DFT results

At the ωB97M-V/SMD//B3LYP-D4 with no outer waters level, [Ag(CH2N5)(OH)]- in aqueous media (linear, singlet, ligand bound by 1 ring N; ligand, in any protonation state: 5-aminotetrazolate) shows an intrinsic atomic orbital charge on Ag of 0.63 e, an intrinsic atomic orbital charge on the 5-aminotetrazolate ligand of -0.82 e, an intrinsic atomic orbital charge on the hydroxide ligand of -0.81 e and an intrinsic atomic orbital charge on the most positive H of 0.366 e.